Calculated properties

SiH2Br2 adsorbed on Si-terminated NbSi2(10-12) was studied in detailed balance with unit sticking on optB88-vdW//rev-vdW-DF2 (remark: the same calculation in rev-vdW-DF2 missed its lab check on binding energies; some starts fell apart, so it may be short-lived), where its log10(kd/s⁻¹) for desorption at 200 °C equals 7.5, its log10(kd/s⁻¹) for desorption at 300 °C equals 9.1 and its log10(kd/s⁻¹) for desorption at 400 °C equals 10.2.